r2SCAN gives Cu3Se2 (space group P-421m) (+2% biaxial strain in the (001) plane) an a of 6.458 Å, a unit-cell parameter c of 4.220 Å, a calculated density of 6.579 g cm⁻³, a mean NN distance of 2.438 Å, a minimum first-shell coordination distance d$_{min}$ of Cu of 2.411 Å and a maximum first-shell Cu–neighbour separation r$_{max}$ of 2.681 Å. When unstrained Cu3Se2 (umangite, P-421m) is measured, a = 6.402, c = 4.279 Å. When unstrained Cu3Se2 (umangite, tetragonal, P-421m) is measured, the density is 6.604 g/cm³ (298 K, natural mineral).
PBEsol predicts that SrO (space group P6$_{3}$/mmc) (input structure: wurtzite (B4)) has a formation energy from the elements of -2.76 eV/atom. Measurements on SrO (Fm-3m) find a formation enthalpy of -592 kJ/mol, or -3.07 eV/atom (298 K).
PBEsol predicts that cubic perovskite AlYO$_{3}$ has a m$_{h}$* (harmonic average over directions) of 0.732 m_0, a shear modulus (VRH average) of 146.5 GPa, an aggregate Young's modulus Y (VRH) of 358.3 GPa, a C11 of 406.6 GPa and a C12 of 119.8 GPa.
PET-OMAD-S (machine-learned potential) gives TaGaC$_{2}$ (space group P6$_{3}$mc) a minimum optical phonon frequency ω$_{min}$ at the Γ point (imaginary modes negative) of 55.18 cm^-1.
LDA gives TaYO$_{4}$ (space group P$\bar{4}$m2) (remark: doubtful) a conduction-band effective mass of 0.66 m_0.
LDA (VWN) predicts that PbBi (space group R$\bar{3}$m) (remark: doubtful) has an electronic density of states near the Fermi level (within about 0.2 eV) of 0.686 states/eV per atom.
LDA gives ReMo$_{3}$Se$_{8}$ (space group Pmm2) an electronic density of states near the Fermi level (within about 0.4 eV) of 0.252 states/eV per atom.
r2SCAN predicts that GeSi$_{5}$ (space group Pmma) (remark: without LO-TO splitting) has a highest Γ-point phonon frequency of 507 cm^-1.
PBEsol predicts that half-Heusler FeTaSb (space group F$\bar{4}$3m) ((001) biaxial strain, ε = -1%) has a minimum optical phonon frequency ω$_{min}$ at the Γ point (imaginary modes negative) of 179.7 cm^-1, a direction-averaged optical dielectric constant of 20.82 and a long-wavelength refractive index n$_{∞}$ averaged over polarisation directions of 4.563.
PBE+D3(BJ) gives ZrNI (space group R-3m) a theoretical band gap of 0.70 eV.
PBEsol predicts that Ru$_{2}$Ta$_{3}$ (space group P4/mmm) ((100) biaxial strain, ε = +0.5%) has a volume of 15.9 Å³ per atom.
RPBE gives NbTa$_{2}$VS$_{8}$ (space group Pmmm) (ε$_{biax}$ = -3% in the (001) plane, all other strains zero) a magnetization M of 0.08 μB per atom.
PBEsol gives AgCo (space group P3m1) ((0001) biaxial strain, ε = -1%) a theoretical band gap of 0.00 eV.
HSE06@PBE gives ordered WS$_{0.5}$Se$_{1.5}$ (space group Pmn2$_{1}$) (sheared by +5.4% between the [100] and [010] axes) a theoretical lowest direct band-gap energy E$_{dir}$ of 1.677 eV.
PBEsol gives SnCrF$_{6}$ (space group R$\bar{3}$) an electronic density of states near the Fermi level (within about 0.2 eV) of 0.255 states/eV per atom and a spin polarization ratio near the Fermi energy of -7.27 %.
GW (G0W0@PBE) predicts that Cu2GaAlO4 (space group P-3m1) (+1.2% biaxial strain in the (0001) plane) has a theoretical lowest direct band-gap energy E$_{dir}$ of 3.062 eV.
PBE+D3(BJ) gives SnGe$_{4}$SiN$_{8}$ (space group Pm) (-2.4% [100] uniaxial strain) (remark: doubtful) a m$_{h}$* (harmonic average over directions) of 1.966 m_0.
PBE predicts that Nb2CN (space group P4/nmm) (+1.5% uniaxial strain along [001]) has a volume of 11.2 Å³ per atom.
MACE-MPA-0 (machine-learned potential) predicts that GeSiCSn (space group R3m) (+2% uniaxial strain along [0001]) has a volume of 19.1 Å³ per atom.
PBEsol gives Ga$_{5}$InAs$_{6}$ (space group P3m1) an a of 4.036 Å, a unit-cell parameter c of 20.04 Å, a calculated density of 5.361 g cm⁻³, a mean NN distance of 2.469 Å, a minimum first-shell coordination distance d$_{min}$ of As of 2.448 Å and a maximum first-shell As–neighbour separation r$_{max}$ of 2.627 Å.
PBEsol gives Cd$_{3}$SeTe$_{2}$ (space group P3m1) (-3.6% [0001] uniaxial strain) a volume of 31.8 Å³ per atom.
vdW-DF-C09 gives m-ZrO$_{2}$ a formation energy from the elements of -3.76 eV/atom. As measured, ZrO2 (P21/c) has a formation enthalpy of -1100 kJ/mol, or -3.8 eV/atom (monoclinic, 298 K).
PBEsol gives tetragonal TiPbO$_{3}$ (remark: doubtful) a total (electronic + ionic) dielectric constant of 77.9. Experimentally, it has a static permittivity of 200 (perovskite, approximate value).
PET-OMat-S (machine-learned potential) predicts that Bi2InN3 (space group P-3m1) (remark: without LO-TO splitting) has a highest Γ-point phonon frequency of 415 cm^-1.